According to GGA-PBE, a (11-20) film of AuAg (≈9-Å-thick layer, film plane {110} in the underlying cubic frame, outermost Ag exchanged for Pd) has a work function of 4.78 eV. At the GGA-PBEsol level, the (111) face of cuprite (cuprous oxide) (t_film = 9.8 Å) shows an E_surf of 0.91 J/m².